First-principles data

1. rhombohedral Mg2Zn5S7 in R3m: r2SCAN+rVV10 hole mass (harmonic mean over directions) 0.595 m_e
2. corundum-type diindium trioxide: r2SCAN+D4 (remark: doubtful) hole mass (harmonic mean over directions) 1.647 m_e
3. orthorhombic LaSc3O6 in Imm2, biaxially strained by +1% in the (010) plane, cell otherwise fixed: DFT-PBEsol hole mass (harmonic mean over directions) 1.079 m_e, energy relative to the unstrained cell 2.884 meV/atom, mean in-plane stress, positive in tension 4.095 GPa
4. monoclinic C14H24Si2 in C2/m: r2SCAN+D3(BJ) (remark: doubtful) hole mass (harmonic mean over directions) 2.812 m_e